DFT results

## YAlO₃ (R3̄, rhombohedral)
MACE-MPA-0+D3(BJ) (machine-learned potential) results
G_VRH: 71.79 GPa
aggregate Young's modulus Y (VRH): 189.8 GPa
c11: 297.1 GPa
c12: 150.8 GPa
c13: 101.2 GPa
c33: 300.7 GPa

## ordered Ta₀.₂₅Nb₀.₇₅N (Imm2, orthorhombic), -1.2% isotropic strain within the (001) plane
DFT (PBEsol) results
unit-cell parameter a: 2.919 angstrom
b-axis length: 10.90 angstrom
unit cell dimension c: 5.158 angstrom
crystallographic density Dx: 10.43 g/cm³
avg. NN distance rNN: 2.174 angstrom
shortest Nb–X distance (X in the first shell): 2.177 angstrom

## ordered Ge₀.₂₅Sn₀.₇₅O (P4mm, tetragonal)
DFT (r2SCAN) results
remark: doubtful
reciprocal of the direction-averaged inverse hole effective mass: 1.915 m₀

## ordered Sn₀.₂₅Si₀.₇₅O₂ (C2/m, monoclinic), -1% isotropic strain within the (010) plane
DFT (PBEsol) results
remark: without LO-TO splitting
highest-frequency Γ mode without LO–TO splitting: 890 1/cm

## HgSiBi₂ (P3m1, trigonal)
revPBE results
density of electronic states g(E) within roughly 0.2 eV on either side of the Fermi level: 0.500 states/eV per atom
average Fermi velocity: 4.405 10⁵ m/s

## ordered Hf₀.₂₅Ti₀.₇₅O₂ (Cm, monoclinic), -1% isotropic strain within the (100) plane
DFT (PBE) results
unit-cell parameter a: 12.61 angstrom
b-axis length: 3.788 angstrom
unit cell dimension c: 6.651 angstrom
crystallographic density Dx: 4.899 g/cm³
avg. NN distance rNN: 1.876 angstrom
shortest Hf–X distance (X in the first shell): 1.945 angstrom

## Ca2BiTaO6 (I4/m), at 5 GPa
HSE06@PBE results
computed electronic band gap: 3.65 eV

## TaHfCN (Pmm2, orthorhombic)
rVV10 results
volume per atom: 12.1 Å3/atom

## ScAlO₃ (R3c, rhombohedral)
MACE-MPA-0 (machine-learned potential) results
G_VRH: 102.8 GPa
aggregate Young's modulus Y (VRH): 259.0 GPa
c11: 367.6 GPa
c12: 159.9 GPa
c13: 91.52 GPa
c33: 249.1 GPa
experiment: ScAlO3 (perovskite, Pnma): shear modulus 140 GPa (isotropic aggregate value)

## CoAg (P6̄m2, hexagonal), collinear AFM, moments changing sign from one (0001) plane to the next
DFT (PBEsol) results
volume per atom: 13.8 Å3/atom

## PdCo (P3̄m1, trigonal), -3% isotropic strain within the (0001) plane
DFT (PBE) results
remark: not the ground state
computed electronic band gap: 0.00 eV
experiment: unstrained Pd0.5Co0.5 (alloy): band gap 0 eV (metallic, no gap)

## Fe2Co2Pt3 (I4mm)
EAM (force field) results
remark: doubtful: it relaxed to a cell whose proportions differ from the given one's by over 8%
volume per atom: 12.4 Å3/atom